Simulation summary

According to r2SCAN, MgHfO3 (space group R-3) has an electron mass (in the ab plane) of 2.1 m_e and an electron mass (along c) of 6.7 m_e.
At the r2SCAN + SOC level, C5H11IN2OS (space group P-1) shows a valence spin splitting of 0.00 meV, a valence spin splitting coefficient α of 0.00 eV Å, a conduction spin splitting of 0.00 meV and a conduction spin splitting coefficient α of 0.00 eV Å.
At the r2SCAN level, SbP4O12 (space group P21) shows a field gradient Vzz (Sb) of -12.3 ×10²¹ V/m², a field gradient's asymmetry (Sb) of 0.15, a quadrupole coupling size (Sb) of 162 MHz and a highest NQR line (Sb) of 48.4 MHz.
At the r2SCAN level, Y3FeGa3Ge2 (space group P-62m) shows an electrons per atom (filled shells, Ga 4p) of 2.2, a band centre from the Fermi level (filled shells, Ga 4p) of -3.29 eV, an electrons per atom (filled shells, Ge 4s) of 1.3, a band centre from the Fermi level (filled shells, Ge 4s) of -8.77 eV, an electrons per atom (filled shells, Ge 4p) of 3.0 and a band centre from the Fermi level (filled shells, Ge 4p) of -2.68 eV.
At the r2SCAN+U level, MnP4O11 (space group P-1) shows an electron density of states mass of 0.48 m_e, an effective density of conduction states at 300 K of 8.2e+18 per cm³, a distance to the next conduction band of its spin of 1.18 eV, a distance to the conduction bottom of the other spin of 0.01 eV, a hole density of states mass of 17 m_e and an effective density of valence states at 300 K of 1.8e+21 per cm³.
At the r2SCAN+rVV10 shifted to the HSE06 gap level, Rb2LaPuTe4 (space group P2/m) shows a calculated onset above band gap of 0.37 eV, an onset of direct absorption at 10 per μm of 2.87 eV, a direct absorption at 589 nm of 0.99 per μm and an efficiency of an ideal solar cell 0.5 μm thick by direct absorption of 17.0 %.
According to r2SCAN, La2Ir3Al (space group R-3m) has a unscreened plasma energy of free electrons of 3.78 eV, a lowest plasmon of 12.77 eV, a sunlight absorbed by an opaque piece of 44 %, a daylight through a 10 nm film of 21 %, a width of hyperbolic range of 0.00 eV and a mean interband ε2 from 800 to 2500 nm of 32.
According to r2SCAN+rVV10, C7H5ClN4O (space group P21/c) has a hole mass (along b) of 7.2 m_e and a hole mass (at 26° from [101]) of 19 m_e.
At the r2SCAN level, Ni2In2Ga (space group Immm) shows a volume of 15.9 Å³/atom.
At the r2SCAN level, Ni3Pt2 (space group Pm) shows an electrons per atom (filled shells, Ni 3d) of 8.7, a band centre from the Fermi level (filled shells, Ni 3d) of -2.25 eV, an electrons per atom (filled shells, Pt 5d) of 9.0 and a band centre from the Fermi level (filled shells, Pt 5d) of -3.71 eV.
At the r2SCAN level, Sc4RuRh2 (space group R-3m) shows an interband ε2 (3 eV) of 12 and an interband ε2 (5 eV) of 12.
According to HSE06, Ba3InB9O18 (space group P63/m) has a calculated least direct gap of 7.16 eV and a calculated band gap with spin-orbit coupling of 6.78 eV.
According to r2SCAN, Y2Rh3IrP4 (space group P-4m2) has an energy of formation of -1.16 eV/atom.
According to r2SCAN+U shifted to the HSE06 gap, NiZr4(PO4)6 (space group Pc) has an onset of direct absorption at 1 per μm of 5.18 eV, a calculated onset above band gap of 0.48 eV, an onset of direct absorption at 10 per μm of 6.69 eV, a direct absorption at 589 nm of 0.00 per μm and an efficiency of an ideal solar cell 0.5 μm thick by direct absorption of 0.0 %.
At the r2SCAN level, FePtAl (space group Cmcm) shows an electrons per atom (filled shells, Fe 3d) of 6.7, a band centre from the Fermi level (filled shells, Fe 3d) of -2.85 eV, an electrons per atom (filled shells, Pt 5d) of 9.1, a band centre from the Fermi level (filled shells, Pt 5d) of -4.30 eV, an electrons per atom (filled shells, Al 3p) of 2.4 and a band centre from the Fermi level (filled shells, Al 3p) of -4.62 eV.
At the r2SCAN level, SrCu3Ga (space group Imma) shows a field gradient Vzz (Sr) of -3.00 ×10²¹ V/m², a field gradient's asymmetry (Sr) of 0.71, a quadrupole coupling size (Sr) of 22.1 MHz, a highest NQR line (Sr) of 3.53 MHz, a field gradient Vzz (Ga) of 6.28 ×10²¹ V/m² and a field gradient's asymmetry (Ga) of 0.53.